crystal, space group, case, functional, remark, result
low-density amorphous InGaZnO4 (5.53 g/cm³), -, "Ga atom (bonded to 4 O; 3.52 Å from the defect) at an O vacancy holding one H (charge -1; as H on metal; the missing O was bonded to 1 In, 1 Ga and 1 Zn; nearest metals Ga at 1.8 Å, Zn at 1.9 Å, In at 2.6 Å, Ga at 2.8 Å and Ga at 3.4 Å)", HSE06 on r2SCAN geometries, "such values missed their lab check; a learned potential made the glass; metals trap two of the electrons, and in HSE06 such forms are almost never as stable as charge +1", C_Q(⁷¹Ga) -14.6 MHz
4H-SiC (P63mc) with B on 2.08% of the C sites (1.0×10²¹ cm⁻³), -, "periodic array of neutral dopants, site beside 4 Si (quasi-cubic), at the undoped r2SCAN lattice, site symmetry 3m, no spin-orbit coupling", LAK on r2SCAN geometries, "the same calculation in HSE06 missed its lab check; another form is close in energy, and other methods may prefer it", "plasma effective mass of holes (undoped host, rigid bands, same carrier density) 1.07 m₀; bare plasma frequency ωp of the pristine host under rigid-band p-type doping to the same carrier density 1.14 eV"
AlMe3 adsorbed on a free monolayer of WS2, -, "coverage 0.72 × 10¹⁴ cm⁻², molecular state", ωB97M-V//r2SCAN+rVV10, not checked against measurements, adsorption energy referenced to half a gas-phase Al2Me6 dimer -0.13 eV
non-crystalline In–Ga–Zn oxide with [In]:[Ga]:[Zn] = 3:1:1, -, "O atom (neighbours Ga at 2.10 Å (which has 5 O), In at 2.16 Å (6 O), In at 2.17 Å (6 O), In at 2.28 Å (4 O); 3.08 Å from the defect) at an O vacancy (charge +1; the missing O was bonded to 4 In; nearest metals In at 2.1 Å, In at 2.2 Å, In at 2.6 Å, In at 2.6 Å and In at 3.7 Å)", HSE06 on r2SCAN geometries, not checked against measurements; a learned potential made the glass; it may ionize in a larger cell; this form is never the stable one in HSE06, ¹⁷O isotropic hyperfine coupling constant -64.2 MHz; oxygen-17 principal hyperfine parameter A of smallest magnitude -56.0 MHz; ¹⁷O hyperfine principal value (intermediate in magnitude) -56.5 MHz; oxygen-17 principal hyperfine parameter A of largest magnitude -80.1 MHz
non-crystalline Ga-Zn oxide of metal composition Ga:Zn = 1:2, -, "O atom (bonded to 1 Ga and 3 Zn; 3.15 Å from the defect) at an O vacancy holding one H (charge +1; as H on metal; the missing O was bonded to 2 Ga and 2 Zn; nearest metals Ga at 1.7 Å, Zn at 2.5 Å, Zn at 2.7 Å, Zn at 3.4 Å and Ga at 3.6 Å)", r2SCAN, such values missed their lab check; a learned potential made the glass; includes a lasting rearrangement of the glass, C_Q(¹⁷O) 2.46 MHz; quadrupolar asymmetry parameter ηQ 0.67
Mo(110) with 3.6×10¹⁴ Br/cm² on its terrace, -, "etch step *MoBr2 + *Br → MoBr3(g) (the Mo is an adatom, and takes Br from the terrace), 1.12 nm² slab cell", rev-vdW-DF2//r2SCAN+rVV10, not checked against measurements; other bonds change too, "energy of reaction to the adsorbed products, desorption energy not included 0.47 eV"
unmodified (10-10) surface of B4-type (wurtzite) ZnO, -, "ligand transfer O* + COF2 → O-COF* + F*, which hands F to a top Zn atom (originally bonded to 3 O), 1.34 nm² slab cell", ωB97M-V//r2SCAN+rVV10, not checked against measurements, activation energy from the adsorbed state 0.18 eV; transition-state energy relative to the separated reactants -1.35 eV; activation energy of the reverse reaction 1.11 eV
MgO, Fm-3m, "Na on Mg's site, in its lowest form at each charge", HSE06, not checked against measurements, Ω_rel at q = 0 5.8 Å³
gaseous PCl, -, name: phosphorus monochloride, binary-encounter-Bethe (BEB) theory on Hartree-Fock orbitals with an ωB97M-V threshold, not checked against measurements, total electron impact ionisation cross-section at 10 eV 0.175 Å²; total electron impact ionisation cross-section at 12 eV 0.609 Å²; total electron impact ionisation cross-section at 15 eV 1.47 Å²; total electron impact ionisation cross-section at 20 eV 3.19 Å²; total electron impact ionisation cross-section at 30 eV 5.31 Å²; total electron impact ionisation cross-section at 50 eV 6.74 Å²
Ru, P63/mmc, "interstitial Br, most stable site, Br next to 4 Ru, Br taken from HBr with release of H2", r2SCAN+rVV10 on rescaled r2SCAN geometries, "not checked against measurements; the small cell strains the interstitial, raising its energy", solution energy without ZPE correction 10.02 eV; heat of solution with the ZPE correction calculated in r2SCAN 10.05 eV
aqueous hydrolysis of the Si-O bond of Si(NH2)2(OH)-OSiH3 (SiON cluster model) assisted by H3PO4, -, "3 additional explicit water molecules, 1 M etchant, associative mechanism", PBE0-D3(BJ)/SMD//B3LYP-D4, this method missed its lab check; the vibrations don't confirm a saddle, Gibbs free energy of the first transition state (Si-O bond formation and H transfer) relative to the separated reactants at 25 °C 5.5 kJ/mol
clean tungsten (110) surface, -, "reaction MoCl5 → MoCl4* + Cl* at a full inhibitor layer of 1-hexene (bound by BuCHCH2 → C6H11* + ½ H2; 3.4 per nm²), in-plane cell area 1.48 nm²", r2SCAN+rVV10, "not checked against measurements; other bonds change too; the inhibitors move aside, over an unknown barrier", E(adsorbed products) − E(separated reactants) -3.81 eV
tellurium–lutetium neutral-atom pair in isolation, -, lowest electronic state identified, scalar-relativistic r2SCAN, -, HOMO energy at 0.9 Å -4.21 eV; HOMO energy at 1 Å -4.35 eV; HOMO energy at 1.1 Å -4.48 eV; HOMO energy at 1.2 Å -4.11 eV; HOMO energy at 1.3 Å -3.44 eV; HOMO energy at 1.4 Å -4.03 eV
zinc-blende gallium arsenide, -, "missing arsenic atom, spin state with total moment 0 μB for defect charge +3 and 1 μB for defect charge +2", HSE06, one charge is never the lowest (negative U), (3+/2+) charge transition level above the VBM 0.23 eV; (3+/2+) charge transition level below the CBM 1.12 eV
H2O + SiF(OH)3 reaction yielding HF + Si(OH)4 in water, -, "1 molar in pure water, molecules treated as undissociated, explicit solvent omitted", PBE0-D3(BJ)/SMD//B3LYP-D4, checked against only a few measurements; the continuum hydrates HF too weakly, free energy of reaction ΔGr (T = 25 °C) 32.8 kJ/mol
AsF2⁺ → F⁺ + AsF in the gas phase, -, -, ωB97M-V//ωB97X-D3(BJ), not checked against measurements, fragmentation energy at 0 K 12.99 eV
non-crystalline In–Ga–Zn oxide with [In]:[Ga]:[Zn] = 2:2:1, -, "O atom (of a hydroxyl; neighbours Zn at 1.99 Å (which has 4 O), In at 2.15 Å (6 O); H at 0.986 Å; 0.99 Å from the defect) at interstitial H (charge +1; as a hydroxyl; nearest metals Zn at 2.3 Å, Zn at 2.5 Å, In at 2.7 Å, Ga at 2.9 Å and Ga at 3.0 Å)", HSE06 on r2SCAN geometries, such values missed their lab check; a learned potential made the glass; includes a lasting rearrangement of the glass, C_Q(¹⁷O) -5.18 MHz; quadrupolar asymmetry parameter ηQ 0.40
amorphous HfO2 surface with an F coverage of 6.7 nm⁻², -, "ligand transfer F* + Hhfac → hfac* + HF, which hands hfac to a top Hf atom (originally bonded to 5 F and 1 O), 1.19 nm² slab cell", ωB97M-V//r2SCAN+rVV10, "not checked against measurements; one patch of a glass that a learned potential made; the surface is metastable, as it has a lower form", "adsorption energy of the reactant in the initial state, negative when bound -1.46 eV; energy of reaction between the separated reactants and the separated products -0.54 eV; energy of reaction from the isolated reactants to the adsorbed products, without desorption -0.47 eV; ΔE_des of the gaseous product -0.07 eV; ΔE_rxn (separated reactants → separated products, lowest-energy surface configuration found) -0.67 eV"
transition state of the gas-phase oxidative addition Ir(acac) + NH3 → IrH(acac)(NH2), -, singlet path; acac: acetylacetonate, ωB97X-D3(BJ), -, imaginary-mode wavenumber (magnitude) 1059 cm-1; Hirshfeld partial charge summed over the first reactant's atoms 0.06 e
NiSi2 (nickel disilicide), "Fm-3m, No. 225", "random distribution of nickel vacancies, 2.9 defects per 100 lattice sites, i.e. 9% of the Ni sublattice, static lattice, directionally averaged", LDA + Kubo-Greenwood on PBEsol geometries, not checked against measurements, electrical resistivity in the T → 0 limit 27.7 μΩ·cm; ρ_res/c (c = defect concentration) 9.6 μΩ cm per % of sites
gas-phase dissociation ZrCpCl → ZrCp + Cl, -, -, B2GP-PLYP-D3(BJ)//ωB97X-D3(BJ), not checked against measurements; a ground state's spin is unsure, BDE(0 K) 5.74 eV
reaction Ni(tmeda)(C2H5)Cl* + H* → Ni(tmeda)Cl* + C2H6* on Al/Ni-terminated NiAl(110), -, tmeda: tetramethylethylenediamine, harmonic transition-state theory on optB88-vdW//rev-vdW-DF2, the same calculation in rev-vdW-DF2 missed its lab check on barriers; further bonds break past the saddle, "log10 of the forward rate constant in s⁻¹ at 200 °C, per site at unit coverages 5.2; log10 of the forward rate constant in s⁻¹ at 300 °C, per site at unit coverages 6.6; log10 of the forward rate constant in s⁻¹ at 400 °C, per site at unit coverages 7.7; common logarithm of the rate constant of the back reaction in s⁻¹ per site, at 300 °C and unit coverages -7.6"
"slab model of the antipolar orthorhombic Pbca Hf0.5Zr0.5O2 (100) surface (free-standing, 6 cation layers)", -, "indexed on a 10.0 × 5.2 × 5.1 Å cell, Hf and Zr in alternate planes, in-plane lattice relaxed, with areas as cut, bare", PBEsol on r2SCAN+rVV10 geometries, not checked against measurements, surface energy γ (mean of both faces) 1.8 J/m²; energy with respect to the bulk monoclinic (P21/c) phase 541.6 meV per cation; energy of the parent bulk crystal relative to the bulk monoclinic (P21/c) phase 40.9 meV per cation; absolute value of the vacuum-level discontinuity across the film 0.00 eV
CH2C* dissociation into CH2* and C* on the Ni/Si-terminated NiSi(111) surface, -, -, r2SCAN+rVV10//rev-vdW-DF2, the same calculation in rev-vdW-DF2 missed its lab check; the saddle has no imaginary mode on a rigid slab, "ETS − EIS, with the adsorbed reactant as initial state 2.24 eV"
α-cristobalite SiO2(101) with 4.9 single silanols per nm², -, "Ga atom (in C6H19GaHfN3O2; bonded to 2 O, and to 2 O of the surface) of the adsorbed product of the step Ga-O-H* + Hf(NMe2)4 → Ga-O-Hf(NMe2)3* + HNMe2 (earlier: GaMe3 binds at O-H and loses Me as CH4, then H2O replaces the grafted group's Me with OH, releasing CH4 (twice)), coverage 0.61 per nm²", r2SCAN+rVV10, the product may have lower forms, "minimum bond distance r_min(Ga–O) 1.77 Å; longest Ga-O bond distance 1.80 Å; closest Ga–O contact distance to the surface 1.80 Å; maximum Ga–O bond distance to the substrate 2.03 Å; height along the surface normal, measured from the adsorbate-free slab's topmost heavy atom 0.8 Å"
gas-phase EI fragmentation pathway W(CO)5(PH3) + e⁻ → [W(CO)5]⁺ + PH3 + 2e⁻, -, -, r2SCAN-D4//ωB97X-D3(BJ), not checked against measurements, thermochemical onset at 0 K 10.18 eV
"loss of one H atom from adsorbed CH2CHCHC to the surface, forming CHCHCHC* and H*, on Al-terminated RuAl(100)", -, -, r2SCAN+rVV10//rev-vdW-DF2, not checked against measurements, "surface reaction energy ΔE, each adsorbate in its own cell 0.64 eV"
reaction CH4* → CH3* + H* on Al-terminated θ-CuAl2(001) precovered with 4.1 CH3 per nm², -, slab cell with a surface area of 1.46 nm², RPBE//rev-vdW-DF2, not checked against measurements; the surface itself rearranges, "surface reaction energy ΔE, each adsorbate in its own cell 0.50 eV"
"polar orthorhombic (Pca21) HfO2 with Al on 6.25% of the cation sites, Ti on 3.12% of the cation sites and compensating vacancies on 1.56% of the O sites", -, "stress-free, one quasi-random Hf29Al2TiO63 cell, uniform polarization reversal through the tetragonal structure", HSE06 on r2SCAN+rVV10 geometries, the tetragonal structure is distorted, calculated band gap Eg (at the transition state) 4.8 eV
a-Al2O3 (7.2 OH/nm²), -, "C atom (bonded to 3 H and N; one of 6 alike) of intact adsorbed SiH(NMe2)3, adsorbed at an areal density of 0.90/nm²", r2SCAN+rVV10, "one small patch, and a learned potential made the glass; the surface is metastable, as it has a lower form", "minimum bond distance r_min(C–H) 1.09 Å; longest C-H bond distance 1.10 Å; carbon–nitrogen bond length 1.48 Å; height along the surface normal, measured from the adsorbate-free slab's topmost heavy atom 0.4 Å"
gaseous ZnCl2(NMe3)⁻, -, "doublet, anion of: dichloro(trimethylamine)zinc", ωB97X-D3(BJ), -, vibrational zero-point energy 3.401 eV
h-BN, P63/mmc, "vacancy of N, at the measured lattice, charge 0, spin 1/2, about Cs symmetry, nucleus: N with 3 B at 1.44 to 1.45 Å, 3.12 Å from the atom with the most spin", HSE06, -, ¹⁴N Fermi contact hyperfine constant 3.26 MHz; ¹⁴N dipolar HFCC A_dip (A∥ = A_iso + 2A_dip) 0.77 MHz; CQ(¹⁴N) -0.10 MHz; net spin within the atom's Voronoi cell 0.017 electrons; l = 0 projected spin population in the atom's PAW sphere 0.001 electrons; integrated p spin density inside the atomic PAW sphere 0.008 electrons